[HSE06@PBE] GeSb2Se2Te2, 2D slab (remark: doubtful): valence band maximum below the vacuum level = 6.15 eV
[DFT-PBEsol] cadmium dibromide, 2D slab: valence band maximum below the vacuum level = 7.19 eV
[DFT-PBEsol] GeYSbTe4, sheet (remark: doubtful): valence band maximum below the vacuum level = 6.02 eV
[HSE03] molybdic anhydride, 2D slab, in-plane uniaxial ε = +1%, ⊥ shortest lattice translation, other dimensions kept constant: valence band maximum below the vacuum level = 9.50 eV
[DFT (LDA)] GeBiSbS4, 2D slab (remark: doubtful): valence band maximum below the vacuum level = 5.94 eV
[HSE06@PBE] InGaS2, 2D slab, at the lattice parameters of InGaSe2 (remark: doubtful): valence band maximum below the vacuum level = 6.64 eV
[DFT-PBE] HfZrS4, 2D slab: valence band maximum below the vacuum level = 6.55 eV
[MS2] MoSe2, sheet, +1.5% biaxial strain in its plane: valence band maximum below the vacuum level = 5.56 eV